amorphous indium gallium zinc oxide with an atomic ratio of In:Ga:Zn = 1:3:6, nearest metal to an H on metal at an O vacancy holding one H (charge -1; with two electrons trapped on metals)
functional: LAK on r2SCAN geometries
remark: such values missed their lab check; a learned potential made the glass; some sites may ionize in a larger cell; some sites include a lasting rearrangement of the glass; most sites are probably less stable than at charge +1
size of the quadrupole coupling C_Q of ⁶⁷Zn (mean over 16 sites where that is Zn): 20.9 MHz
size of the quadrupole coupling C_Q of ⁶⁷Zn (lowest of 16 sites where that is Zn): 8.9 MHz
size of the quadrupole coupling C_Q of ⁶⁷Zn (highest of 16 sites where that is Zn): 44.6 MHz
scatter (1σ) of the size of the quadrupole coupling C_Q of ⁶⁷Zn (over 16 sites where that is Zn): 9.8 MHz